Calculated properties

orthorhombic Rb2Pt3S4 in No. 69; HSE06; computed largest eigenvalue gap in the neighborhood of the Fermi level 2.478 eV; computed energy gap between occupied and unoccupied states 2.478 eV